First-principles data

At the hybrid DFT (HSE06) level, Ta4WMo [P4/mmm] (remark: doubtful: it includes the strain energy of another functional's geometry) shows an energy of formation of -0.13 eV per atom. According to DFT (PBEsol), BaCdCO3F2 [P63/m] has a static permittivity of 26.5. At the DFT (r2SCAN) level, TiIrRhIn [I-4m2, no. 119] shows a density of states within about 0.2 eV of the Fermi level of 0.285 states/eV per atom and a mean Fermi velocity of 6.553 10⁵ m/s. At the hybrid DFT (HSE06) level, Fe2CoGe [P4/mmm, no. 123] (under biaxial strain of +1% in the (100) plane) shows a calculated band gap of 0.00 eV. According to hybrid DFT (HSE06), Sr2TeF2 [I4/mmm, no. 139] (remark: doubtful: it includes the strain energy of another functional's geometry) has an energy of formation of -3.21 eV per atom. At the DFT (r2SCAN) level, NiAlGa [Amm2, no. 38] (remark: without LO-TO splitting) shows a top optical phonon of 394 cm⁻¹. According to DFT (r2SCAN), Ga2Al2PAs3 [Cm, no. 8] has a lowest optical phonon at the zone centre (negative if imaginary) of 73.40 cm⁻¹, a mean electronic relative permittivity of 9.281 and a long-wavelength refractive index (mean over directions) of 3.046. At the DFT (r2SCAN) level, Si3Al5 [Cmmm, no. 65] (same cell size and shape as Ga3Al5) shows a calculated band gap of 0.00 eV. At the WC level, Ti3Mo3IrAl [R3, no. 146] shows a calculated band gap of 0.00 eV. At the hybrid DFT (HSE06) level, Pb6S5Se [C2/m, no. 12] shows a volume of 27.0 Å³ per atom. According to PET-OMat-S (machine-learned potential), HfRhPdCu [Pmmm, no. 47] has an energy of formation of -0.70 eV per atom. At the PET-OMat-S (machine-learned potential) level, Zr2GaBi3 [P-4m2, no. 115] shows an elastic constant C44 of 50.54 GPa, a Poisson's ratio (Hill average) of 0.280, a longitudinal speed of sound in a polycrystal of 3.557 km/s, a transverse speed of sound in a polycrystal of 1.965 km/s and an elastic Debye temperature of 223.1 K. According to MACE-MPA-0 (machine-learned potential), Pd3PtSn4 [Pm] has a shear modulus (Hill average) of 30.11 GPa, a Young's modulus (Hill average) of 80.37 GPa, a highest zone-centre vibration of the computed cell of 167.6 cm⁻¹, an energy of mixing from PdSn and PtSn in the Pnma structure of -4.704 meV/atom, a Poisson's ratio (Hill average) of 0.335 and a longitudinal speed of sound in a polycrystal of 3.434 km/s. According to PET-OMat-S (machine-learned potential), Al5N2P2As [R3m, no. 160] (under uniaxial strain of -3% in the [1-100] direction) has an energy relative to the unstrained cell of 5.160 meV/atom and a uniaxial stress, positive in tension of -3.321 GPa. At the DFT (r2SCAN) level, MgBeCd4Se2Te4 [C2, no. 5] (under uniaxial strain of +1% in the [010] direction) shows an energy relative to the unstrained cell of 0.269 meV/atom and a uniaxial stress, positive in tension of 0.288 GPa. At the DFT (PBEsol) level, Ni2CuAl [Pmmm, no. 47] shows a density of states within about 0.2 eV of the Fermi level of 0.344 states/eV per atom, a mean Fermi velocity of 5.467 10⁵ m/s, a shear modulus (Hill average) of 75.45 GPa, a Young's modulus (Hill average) of 199.5 GPa, a Drude plasma energy (mean over directions) of 5.458 eV and a resistivity times mean free path, ρλ (mean over directions) of 10.66 10⁻¹⁶ Ω m². At the DFT (PBEsol) level, SrCuSn [P4/nmm, no. 129] shows a resistivity at 300 K of 33.2 μΩ cm. At the DFT-LDA level, Ba2RuTlO6 [Fm-3m, no. 225] (same cell size and shape as Ba2RuAlO6) shows a largest spin moment on one atom of 1.661 μB. At the SCAN+rVV10 level, Rh7Co [Fm-3m, no. 225] (remark: not the ground state) shows a volume of 13.3 Å³ per atom. According to DFT (PBEsol), BeZnPbSiAs4 [I-4, no. 82] has a volume of 22.2 Å³ per atom. At the DFT (r2SCAN) level, Cd2SnSiSb4 [I-4, no. 82] shows a lowest optical phonon at the zone centre (negative if imaginary) of 36.84 cm⁻¹. At the DFT (PBEsol) level, CoPt2Ni [P2/m, no. 10] shows an energy of formation of -0.02 eV per atom. According to hybrid DFT (HSE06), Fr3CsCuBr3 [Amm2, no. 38] has a calculated band gap of 2.59 eV. According to DFT (PBEsol), B6PAs3Sb2 [P3m1, no. 156] has a calculated band gap of 0.37 eV.